Computed values

[HSE06] cesium tribromide (CsBr₃) in R3̄m, (112̄0) face, film 12.8 angstroms in thickness: electron affinity = 3.91 eV
[PBEsol+U] (100) PrRh₂Si₂ surface in I4/mmm, film 6.1 angstroms in thickness (remark: doubtful: it includes the strain energy of another functional's geometry): surface energy = 2.00 J/m²
[HSE06] Ag₂ZnGeTe₄ in I4̄: calculated gap between filled and empty levels = 0.915 eV
[HSE06+D3(BJ)] arsenic monosulfide (AsS) in C2/m, substitutional Sb impurity at the S site, substitution level 1/24: substitution energy = 1.03 eV